GaN, ruthenium in an interstitial position, net charge +2 e; r²SCAN (remark: such values missed their lab check, which had only other elements); average change in gallium 2p binding energy from its perfect-crystal value for 3 atoms 2.3 Å from the defect center (initial-state approximation) 1.49 eV; average change in gallium 2p binding energy from its perfect-crystal value for 3 atoms 2.7 Å from the defect center (initial-state approximation) 0.90 eV; average change in gallium 2p binding energy from its perfect-crystal value for 3 atoms 3.8 Å from the defect center (initial-state approximation) 0.71 eV
beta-Ga2O3, vacancy on the oxygen sublattice adjacent to sulfur on the oxygen site, net charge +2, at one O lattice position having 4 Ga atoms 1.87 to 2.07 Å away and another having 3 Ga atoms 1.84 to 1.94 Å away; r²SCAN (remark: such values missed their lab check, which had only other elements); initial-state ΔBE(Ga 2p) vs. defect-free crystal (single atom at r = 1.8 Å from defect center) 1.23 eV; initial-state ΔBE(Ga 2p) vs. defect-free crystal (single atom at r = 2.7 Å from defect center) 0.99 eV; initial-state ΔBE(Ga 2p) vs. defect-free crystal (single atom at r = 2.8 Å from defect center) 0.78 eV; initial-state ΔEB(Ga 2p), defective minus perfect crystal, for a single atom 2.9 Å from the defect centre (lower signed value of 2 site types there) 0.55 eV; initial-state Ga 2p core-level binding energy shift relative to the pristine crystal for an atom 2.9 Å from the defect center (higher value of 2 inequivalent site types at that distance) 0.86 eV; initial-state ΔEB(Ga 2p), defective minus perfect crystal, for a single atom 3.4 Å from the defect centre (lower signed value of 2 site types there) 0.88 eV